Computed values

## H-covered Si(110), gain peak (mostly the Si-H stretch of SiH bonded to Ge and two Si) in the infrared difference spectrum (after less before, reacting groups only, field normal to the surface, 20 cm-1 line width) of the step H* + H* → H2(g) (at two bonded surface atoms (Si-H and Ge-H)), 1.3 nm² cell
r2SCAN+rVV10 results
remark: not checked against measurements; this method's intensities are noisy on Si and Ge, and weak ones by twofold or more; the product may have lower forms
IR intensity gain per cell, expressed as a single line of equal peak height: 11 km/mol